DFT results

Formula; Symmetry; System; Functional; Remark; Result
BaPdTe; I41md; N on Te's site; r²SCAN+rVV10 with HSE06 band edges; -; "acceptor level (0/-) above E_v 0.65 eV; acceptor level (0/-) below E_c 0.42 eV"
Sr4SbAsO; No. 107; Li at the Sr position, site 4b at 0 0.5 0.16; DD-RSH-CAM; further charges may be stable; "acceptor level (0/-) above E_v 0.05 eV; acceptor level (0/-) below E_c 1.91 eV"
ZrSiO4; I41/amd; N on O's site next to N on O's site; HSE06; -; "donor level (+/0) above E_v 2.54 eV; donor level (+/0) below E_c 3.92 eV; transition level (0/2-) above E_v 3.36 eV; transition level (0/2-) below E_c 3.10 eV"
Cu2HgSiTe3Se; No. 8; Li at the Hg position; r²SCAN+rVV10 with HSE06 band edges; -; "acceptor level (0/-) above E_v 0.02 eV; acceptor level (0/-) below E_c 0.68 eV"
Ba3P6O6N8; No. 147; Si at the N position, site 6g at 0.02 0.33 0.4; HSE06; -; "acceptor level (0/-) above E_v 3.10 eV; acceptor level (0/-) below E_c 2.93 eV"
Cu3PS4; Pmn21; Cu vacancy, site 2a at 0 0.15 0; r²SCAN with HSE06 band edges; -; "acceptor level (0/-) above E_v 0.11 eV; acceptor level (0/-) below E_c 2.13 eV"
Hg3CdS4; No. 121; Li at the Cd position; HSE06; -; "transition level (+/-) above E_v 0.34 eV; transition level (+/-) below E_c 0.48 eV"
Li2PtH6; No. 225; Zn at the Li position; HSE06; -; "donor level (+/0) above E_v 3.86 eV; donor level (+/0) below E_c 0.03 eV"
HfO2; Pca21; Zr on Hf's site next to interstitial O; HSE06; the host may rearrange around Zr_Hf–O_i(+2); "transition level (2+/0) above E_v 0.89 eV; transition level (2+/0) below E_c 5.20 eV"
YTa3N6; No. 11; missing N atom, site 2e at 0.47 0.25 0.1; DD-RSH-CAM; further charges may be stable; "triple donor level (3+/2+) above E_v 1.22 eV; triple donor level (3+/2+) below E_c 0.00 eV; double donor level (2+/+) above E_v 1.22 eV; double donor level (2+/+) below E_c 0.00 eV; donor level (+/0) above E_v 1.22 eV; donor level (+/0) below E_c 0.00 eV"
KSi2P3; No. 15; Dy at the K position, site 8f at 0.17 0.44 0.43; HSE06; "further charges may be stable; 4f levels left out"; "double donor level (2+/+) above E_v 1.48 eV; double donor level (2+/+) below E_c 0.21 eV"
SrMg3TiN4; I41/a; Li on Sr's site; HSE06; further charges may be stable; "acceptor level (0/-) above E_v 0.32 eV; acceptor level (0/-) below E_c 3.28 eV"
α-Al2O3; R-3c; C on Al's site next to Hf on Al's site; r2SCAN; C_Al–Hf_Al(0) has rearranged away from the named sites; transition level (2+/0) above E_v 3.39 eV
monoclinic Ga2O3; -; complex formed by F at the O position and F at the O position; HSE06; at or just beyond a band edge in HSE06; "transition level (2+/0) above E_v 4.28 eV; transition level (2+/0) below E_c -0.10 eV"
wolframite InTaO4; No. 13; Sn at the In position; HSE06; -; "transition level (+/-) above E_v 4.26 eV; transition level (+/-) below E_c 1.04 eV"
BaSm2PtO5; No. 127; missing Pt atom; DD-RSH-CAM; 4f levels left out; "transition level (0/2-) above E_v 1.25 eV; transition level (0/2-) below E_c 3.60 eV"